Simulation summary

r²SCAN run on SiO2 on biaxially strained Si0.75Ge0.25(001) (in-plane lattice constant of Si), Si dangling bond (backed by two Si and one Ge, a centre of the Pb family) with added O near the interface, 0.9 Å deep in Si0.75Ge0.25, measured from interface 1 (remark: one site in one model; shallow levels aren't counted; a lower structure may be missing; the passivant also bonds to other atoms; includes a wider rearrangement of the stack; its rebonding leaves an atom further out short of a bond) finished: sole stable charge state within the Si0.75Ge0.25 band gap = 0.00 e